| Formula | Space group | Case | Method | Hole effective mass (harmonic mean over directions) [m₀] |
|---|---|---|---|---|
| trigonal Al3InB2N6 | No. 156 | at 10 GPa | GLLB-SC | 1.115 |
| monoclinic AsOF | No. 9 | - | PBEsol+D3 | 1.637 |